At the DFT (PBE) level, CoNiF4 (space group #65) (+3.6% biaxial strain in (001), no Poisson relaxation) shows a total magnetic moment per atom of 0.17 Bohr magnetons per atom.
According to LDA+U, MgFeO3 (space group #148) has a total magnetic moment per atom of 0.80 Bohr magnetons per atom.
At the DFT (r2SCAN) level, MgCo3Ge2O8 (space group P-3m1) shows a total magnetic moment per atom of 0.00 Bohr magnetons per atom.
At the DFT (PBEsol) level, TiCuBi (space group #194) shows a total magnetic moment per atom of 0.28 Bohr magnetons per atom.
At the DFT (r2SCAN) level, cubic perovskite CaRuO3 (remark: not the ground state) shows a total magnetic moment per atom of 0.42 Bohr magnetons per atom.
According to PBE+rVV10L, Hf2CrN3 (space group #164) (+1.5% equibiaxial strain in (0001)) has a total magnetic moment per atom of 0.29 Bohr magnetons per atom.
According to DFT (PBE), KTiH3 (space group #221) (at the lattice parameters of KVH3) has a total magnetic moment per atom of 0.00 Bohr magnetons per atom.
According to DFT (r2SCAN), Ba3Cr2O5F2 (space group #139) has a total magnetic moment per atom of 0.00 Bohr magnetons per atom.
At the DFT (PBEsol) level, NbMn2Al (space group #225) (at the lattice parameters of VMn2Al) shows a total magnetic moment per atom of 0.48 Bohr magnetons per atom.
At the DFT (PBEsol) level, VNbO4 (space group #65) (+1% equibiaxial strain in (001)) shows a total magnetic moment per atom of 0.30 Bohr magnetons per atom.
According to DFT (PBE), CoAgCu3 (space group #44) (uniaxial [010] strain of -1%) has a total magnetic moment per atom of 0.33 Bohr magnetons per atom.
According to TPSS, full-Heusler Co2CrSi has a total magnetic moment per atom of 1.00 Bohr magnetons per atom.
At the DFT (PBE) level, TmNi2B2C (space group #139) shows a total magnetic moment per atom of 0.24 Bohr magnetons per atom.
According to revTPSS, FeSi-type MnSi (+0.5% equibiaxial strain in (001)) has a total magnetic moment per atom of 0.50 Bohr magnetons per atom. Experimentally, unstrained MnSi (P213) has a saturation moment per atom of 0.2 μB (magnetization measurement).
At the DFT (r2SCAN) level, CrTaO4 (space group #109) shows a total magnetic moment per atom of 0.50 Bohr magnetons per atom.
According to DFT (r2SCAN), Ba2Mn2O5 (space group #46) has a total magnetic moment per atom of 0.89 Bohr magnetons per atom.